crystal & space group & theory & magnetization M [μB per atom] \\
\hline
BaPt₂ intermetallic & Fd3̄m, cubic & GGA-PBEsol & 0.00 \\
lithium lead bismuth fluoride LiPbBiF₈ & I4̄, tetragonal & r²SCAN & 0.00 \\
CaBN & Pnma, orthorhombic & r²SCAN & 0.00 \\
K₂P₂S₆ & Immm, orthorhombic & optB86b-vdW & 0.00 \\